{"formula": "Hf4Te3Se", "sg": "No. 5", "xc": "SG4", "formation energy [eV/atom]": -0.86}